Computed values

| Crystal | Space group | Functional | Result |
|---|---|---|---|
| tetragonal AlRh12Fe3 | No. 123 | r2SCAN | N_3d(EF) of Fe in states/(eV·Fe atom) 0.53; N_4d(EF) of Rh in states/(eV·Rh atom) 0.87; N_3p(EF) of Al in states/(eV·Al atom) 0.15 |
| monoclinic Ag5Se2F | No. 8 | r2SCAN | N_4d(EF) of Ag in states/(eV·Ag atom) 0.059; N_4p(EF) of Se in states/(eV·Se atom) 0.46; N_2p(EF) of F in states/(eV·F atom) 0.016 |
| tetragonal Rh3MgLa2Sb4 | No. 115 | r2SCAN | N_5d(EF) of La in states/(eV·La atom) 0.36; N_4f(EF) of La in states/(eV·La atom) 0.093; N_4d(EF) of Rh in states/(eV·Rh atom) 0.48; N_5s(EF) of Sb in states/(eV·Sb atom) 0.050; N_5p(EF) of Sb in states/(eV·Sb atom) 0.24 |
| Ba4PdCu3 | Pmm2 | r2SCAN | N_5d(EF) of Ba in states/(eV·Ba atom) 0.94; N_4d(EF) of Pd in states/(eV·Pd atom) 0.14; N_3d(EF) of Cu in states/(eV·Cu atom) 0.065 |
| cubic RhMgSb | No. 216 | r2SCAN | N_4d(EF) of Rh in states/(eV·Rh atom) 0.70; N_5s(EF) of Sb in states/(eV·Sb atom) 0.049; N_5p(EF) of Sb in states/(eV·Sb atom) 0.68 |
| LaMgPt2Ga2 | P-3m1 | r2SCAN | N_5d(EF) of La in states/(eV·La atom) 0.89; N_4f(EF) of La in states/(eV·La atom) 0.10; N_5d(EF) of Pt in states/(eV·Pt atom) 0.28; N_4s(EF) of Ga in states/(eV·Ga atom) 0.046; N_4p(EF) of Ga in states/(eV·Ga atom) 0.73 |
| tetragonal Zn2PdNb | No. 123 | r2SCAN | N_4d(EF) of Nb in states/(eV·Nb atom) 0.88; N_4d(EF) of Pd in states/(eV·Pd atom) 0.20; N_3d(EF) of Zn in states/(eV·Zn atom) 0.014 |
| monoclinic Sn2RhCa8 | No. 12 | r2SCAN | N_3d(EF) of Ca in states/(eV·Ca atom) 0.37; N_4d(EF) of Rh in states/(eV·Rh atom) 0.18; N_5s(EF) of Sn in states/(eV·Sn atom) 0.009; N_5p(EF) of Sn in states/(eV·Sn atom) 0.23 |
| monoclinic InNiS2 | No. 9 | r2SCAN | N_3d(EF) of Ni in states/(eV·Ni atom) 0.58; N_5s(EF) of In in states/(eV·In atom) 0.022; N_5p(EF) of In in states/(eV·In atom) 0.036; N_3p(EF) of S in states/(eV·S atom) 0.054 |
| cubic IrRhHfY | No. 216 | r2SCAN | N_4d(EF) of Y in states/(eV·Y atom) 0.34; N_5d(EF) of Hf in states/(eV·Hf atom) 0.62; N_4d(EF) of Rh in states/(eV·Rh atom) 0.62; N_5d(EF) of Ir in states/(eV·Ir atom) 0.40 |
| orthorhombic Ga3ZnHf4 | No. 25 | r2SCAN | N_5d(EF) of Hf in states/(eV·Hf atom) 0.88; N_3d(EF) of Zn in states/(eV·Zn atom) 0.030; N_4s(EF) of Ga in states/(eV·Ga atom) 0.006; N_4p(EF) of Ga in states/(eV·Ga atom) 0.16 |
| orthorhombic SnTaSb | No. 70 | r2SCAN | N_5d(EF) of Ta in states/(eV·Ta atom) 0.73; N_5s(EF) of Sn in states/(eV·Sn atom) 0.021; N_5p(EF) of Sn in states/(eV·Sn atom) 0.24; N_5s(EF) of Sb in states/(eV·Sb atom) 0.025; N_5p(EF) of Sb in states/(eV·Sb atom) 0.12 |